formula	system	functional	remark	ionization potential [eV]
LiInI4O12	Ge substituting for I (site 2 of 2) in a sheet, 1 in 8	hybrid DFT (HSE06)	doubtful	7.89